Crystal  Symmetry  Functional  Result
monoclinic lead vanadium oxide PbV2O6  C2/m, No. 12  r2SCAN+rVV10  electron effective mass 9.00 m_e
monoclinic intermetallic HfMo4  C2/m, No. 12  r2SCAN  volume-specific absorption cross-section σ_abs/V of a small sphere in H₂O (400–700 nm) 10 μm²/μm³; volume-specific absorption cross-section σ_abs/V of a small sphere in H₂O (700–1350 nm) 3.5 μm²/μm³
Ti4CP2  Pbam  r2SCAN  Im ε_inter at ħω = 3 eV 12; Im ε_inter at ħω = 5 eV 10
trigonal cesium cadmium chromium chloride CsCdCrCl6  P312, No. 149  r2SCAN+U+rVV10  computed smallest direct gap 3.08 eV